| Formula | System | Theory | Remark | Result |
|---|---|---|---|---|
| clean (101) face of TiO<sub>2</sub> in the anatase structure | surface Ti atom (bonded to 5 O, and to Cl of the adsorbate; 0.8 Å below the adsorbate-free surface's top heavy atom) beside the adsorbed product of the step MoO2Cl2 → MoO2Cl* + Cl*, adsorbate coverage of 0.86 per nm² | r2SCAN ΔSCF on r2SCAN+rVV10 geometries | its lab check passed, but had no case like this; its calibration, in a metal, may not carry over; the product may have lower forms; less sure for a transition metal in a compound | titanium 2p3/2 ionisation energy referred to the adsorbate-free surface's vacuum level after calibration against a single measured line 463.21 eV |
| clean (100)-oriented TiN surface | surface Ti atom (bonded to 5 N, and to C of the adsorbate; 0.1 Å below the adsorbate-free surface's top heavy atom) beside reacted SiMe3Cl (split into C3H9Si (on N and Ti) and Cl (on Ti)), adsorbate coverage of 0.86 per nm² | PBEsol ΔSCF on r2SCAN+rVV10 geometries | its lab check passed, but had no case like this; its calibration, in a metal, may not carry over; other products may be lower | Fermi-referenced Ti 2p3/2 XPS binding energy calibrated to a single measured peak 454.72 eV |
| TiN(111)/o-Hf<sub>0.5</sub>Zr<sub>0.5</sub>O<sub>2</sub>/TiN(111) capacitor | Ti atom (bonded to 3 N at 2.05 to 2.08 Å and 1 O at 2.24 Å; in the electrode's outer plane that the polarization points away from) in a stack | PBEsol ΔSCF on r2SCAN geometries | atoms' shifts narrowly missed their lab check; one small model of the interface; the stack's own moments are left out | XPS binding energy of Ti 2p3/2 with respect to the Fermi level, calibrated to a single experimental line 454.98 eV; relative Ti 2p binding energy (mean line inside the electrode set to zero) -0.58 eV; Ti 2p BE shift due to initial-state effects, relative to the average BE inside the electrode -0.55 eV; final-state effect on the titanium 2p binding energy relative to the average inside the electrode -0.03 eV |
| bare C54-phase TiSi<sub>2</sub>(001) | surface Ti atom (bonded to 6 Si, and to O of the adsorbate; level with the adsorbate-free surface's top heavy atom) beside reacted N2O (split into N2 (on Ti) and O (on Si and Ti)), adsorbate coverage of 0.64 per nm² | r2SCAN ΔSCF on r2SCAN+rVV10 geometries | its lab check passed, but had no case like this; the thin slab distorts; the surface is metastable, as it has a lower form; its calibration, in a metal, may not carry over; other products may be lower | Fermi-referenced Ti 2p3/2 XPS binding energy calibrated to a single measured peak 454.13 eV |
| TiN(001)/m-HfO<sub>2</sub>(010)/TiN(001) stack with 3.7 extra O atoms per nm² | Ti atom (bonded to 1 O at 1.96 Å and 5 N at 2.07 to 2.16 Å; 2.0 Å from the defect's centre; in the electrode's outer plane) at an O vacancy (2.0 Å into the monoclinic HfO2(010) from the electrode's outer plane) in a stack | LAK ΔSCF on r2SCAN geometries | atoms' shifts narrowly missed their lab check; one small model of the interface; includes a wider rearrangement of the stack; atoms move off their sites; the defect has rebonded away from its first site | XPS binding energy of Ti 2p3/2 with respect to the Fermi level, calibrated to a single experimental line 455.43 eV; Ti 2p BE shift vs. the mean BE inside the defect-free electrode 0.60 eV |
| amorphous SiO2 between TiN(001) electrodes with 1.7 more O per nm² | Ti atom (bonded to 4 N at 2.08 to 2.12 Å; 2.1 Å from the defect's centre; 2.1 Å into the electrode from the electrode's outer plane) at an N vacancy (4.2 Å into the electrode from the electrode's outer plane) in a stack | LAK ΔSCF on r2SCAN geometries | atoms' shifts narrowly missed their lab check; one small model of the interface | XPS binding energy of Ti 2p3/2 with respect to the Fermi level, calibrated to a single experimental line 454.35 eV; Ti 2p BE shift vs. the mean BE inside the defect-free electrode -0.62 eV |
| gaseous titanium tetrafluoride (TiF4) | Ti atom (bonded to 4 F), isolated gas-phase molecule | HSE06 ΔSCF on r2SCAN+rVV10 geometries | its calibration, in a metal, may not carry over; less sure for a transition metal in a compound | Ti 2p3/2 binding energy (referenced to the vacuum level, calibrated to one measured line) 467.63 eV |
| amorphous HfO<sub>2</sub>/amorphous SiO<sub>2</sub> stack sandwiched between TiN(001) electrodes with 1.7 additional oxygen atoms/nm² | Ti atom (bonded to 6 N at 1.88 to 2.41 Å; bonded to the added N; 0.3 Å outside the electrode's outer plane against the amorphous HfO2) at interstitial N (2.1 Å into the amorphous HfO2 from the electrode's outer plane) in a stack | r2SCAN ΔSCF | atoms' shifts narrowly missed their lab check; one small model of the interface; includes a wider rearrangement of the stack | XPS binding energy of Ti 2p3/2 with respect to the Fermi level, calibrated to a single experimental line 455.82 eV; Ti 2p BE shift vs. the mean BE inside the defect-free electrode 0.69 eV |
| monoclinic ZrO2(010) between TiN(001) electrodes with 5.5 more O per nm² | Ti atom (bonded to 2 O at 1.91 to 1.95 Å and 5 N at 2.07 to 2.59 Å; 0.4 Å outside the electrode's outer plane) in a stack | r2SCAN ΔSCF | atoms' shifts narrowly missed their lab check; one small model of the interface | XPS binding energy of Ti 2p3/2 with respect to the Fermi level, calibrated to a single experimental line 456.42 eV; relative Ti 2p binding energy (mean line inside the electrode set to zero) 1.38 eV |
| clean (100)-oriented TiC surface | - | r2SCAN ΔSCF on r2SCAN+rVV10 geometries | its lab check passed, but had no case like this; its calibration, in a metal, may not carry over | Ti 2p3/2 XPS binding energy in the bulk interior, Fermi-level referenced and calibrated to a single measured line 454.34 eV |
| hydroxylated (0001) surface of α-Al<sub>2</sub>O<sub>3</sub> with a bridging OH density of 15.3 nm⁻² | Ti atom (bonded to 4 O, and to O of the surface) of intact adsorbed Ti(OiPr)4, adsorbate coverage of 0.73 per nm² | PBEsol ΔSCF on r2SCAN+rVV10 geometries | its lab check passed, but had no case like this; its calibration, in a metal, may not carry over; less sure, as electrons probably drifted into a level that the hole pulls down; less sure for a transition metal in a compound | titanium 2p3/2 ionisation energy referred to the adsorbate-free surface's vacuum level after calibration against a single measured line 461.65 eV |
| (110) surface of molybdenum with a 2×1 superstructure of oxygen in threefold hollows at half-monolayer coverage | Ti atom (bonded to 4 Cl, and to 2 O of the surface) of intact adsorbed TiCl4, adsorbate coverage of 0.89 per nm² | PBEsol ΔSCF on r2SCAN+rVV10 geometries | its lab check passed, but had no case like this; partly dissociated, with a bond stretched by over 18%; its calibration, in a metal, may not carry over; at best metastable, as a reacted form is lower; less sure for a transition metal in a compound | Fermi-referenced Ti 2p3/2 XPS binding energy calibrated to a single measured peak 455.66 eV |